{"compound": "interstitial Si near the interface of HfO2/SiO2 on Si(001)", "system": "2.6 Å into the amorphous SiO2 from interface 1, the upper (001) face of Si against SiO2, bonded to 2 O at charge +2, bonded to 1 O + 2 Si at charge -2", "method": "HSE06 hybrid DFT", "remark": "one site in one model; one charge is only metastable; its depth differs with its charge; this method missed its lab check; includes rebonding", "unrelaxed charge transition level (+2 → +1, initial-state geometry) with respect to the valence band top of Si [eV]": 0.35, "structural relaxation energy after vertical charging, q = +2 to q = +1 [eV]": 0.82, "offset ΔQ of the potential energy minima in the configuration coordinate diagram, +2/+1 [amu^½ Å]": 17.2}
{"compound": "near-interface Si vacancy, ZrO2/SiO2 on (001) Si", "system": "Si region, 7.2 Å from its upper (001) boundary with SiO2 (interface no. 1), 4 Si in the site's first coordination shell", "method": "HSE06 hybrid DFT", "remark": "one site in one model; the defect moves or rebonds away from this site; not converged with the cell's size; this method missed its lab check; includes rebonding", "unrelaxed charge transition level (-2 → -1, initial-state geometry) with respect to the valence band top of Si [eV]": 0.67, "structural relaxation energy after vertical charging, q = -2 to q = -1 [eV]": 0.27, "offset ΔQ of the potential energy minima in the configuration coordinate diagram, -1/-2 [amu^½ Å]": 3.9}
{"compound": "N on O's site near the interface of SiO2 on Si(001)", "system": "0.3 Å into the Si from interface 2, at a site bonded to 2 Si", "method": "HSE06 hybrid DFT", "remark": "one site in one model; includes a wider rearrangement of the stack; its depth differs with its charge; this method missed its lab check; includes rebonding", "unrelaxed charge transition level (+1 → 0, initial-state geometry) with respect to the valence band top of Si [eV]": 0.94, "structural relaxation energy after vertical charging, q = +1 to q = 0 [eV]": 0.84, "offset ΔQ of the potential energy minima in the configuration coordinate diagram, +1/0 [amu^½ Å]": 12.7}
{"compound": "near-interface Si vacancy in Si2N2O/Si(001)", "system": "0.9 Å into the Si from interface 2, at a site bonded to 1 N + 1 O + 2 Si", "method": "HSE06 hybrid DFT", "remark": "one site in one model; the carrier is trapped on other atoms nearby; a broken-symmetry spin state; this method missed its lab check", "unrelaxed charge transition level (0 → -1, initial-state geometry) with respect to the valence band top of Si [eV]": 1.04, "structural relaxation energy after vertical charging, q = 0 to q = -1 [eV]": 0.25, "unrelaxed charge transition level (-1 → 0, initial-state geometry) with respect to the valence band top of Si [eV]": 0.52, "structural relaxation energy after vertical charging, q = -1 to q = 0 [eV]": 0.27, "offset ΔQ of the potential energy minima in the configuration coordinate diagram, 0/-1 [amu^½ Å]": 2.2}
{"compound": "near-interface Si vacancy in HfO2/Si(001)", "system": "8.5 Å into the Si from interface 2, the lower (001) face of Si against HfO2, at a site bonded to 4 Si", "method": "HSE06 hybrid DFT", "remark": "one site in one model; a nearby site is lower; a lower state of another sort isn't counted; this method missed its lab check; includes rebonding", "unrelaxed charge transition level (-1 → -2, initial-state geometry) with respect to the valence band top of Si [eV]": 1.43, "structural relaxation energy after vertical charging, q = -1 to q = -2 [eV]": 0.36, "unrelaxed charge transition level (-2 → -1, initial-state geometry) with respect to the valence band top of Si [eV]": 0.77, "structural relaxation energy after vertical charging, q = -2 to q = -1 [eV]": 0.30, "offset ΔQ of the potential energy minima in the configuration coordinate diagram, -1/-2 [amu^½ Å]": 5.9}
{"compound": "interstitial H near the interface of Si3N4 on Si(001)", "system": "0.4 Å into the amorphous Si3N4 from interface 1, bonded to 1 N at charge +1, bonded to 1 Si at charge -1", "method": "HSE06 hybrid DFT", "remark": "one site in one model; one charge is only metastable; its rebonding leaves an atom further out short of a bond; its depth differs with its charge; this method missed its lab check; includes rebonding", "unrelaxed charge transition level (0 → +1, initial-state geometry) with respect to the valence band top of Si [eV]": 0.12, "structural relaxation energy after vertical charging, q = 0 to q = +1 [eV]": 1.61, "offset ΔQ of the potential energy minima in the configuration coordinate diagram, +1/0 [amu^½ Å]": 6.0}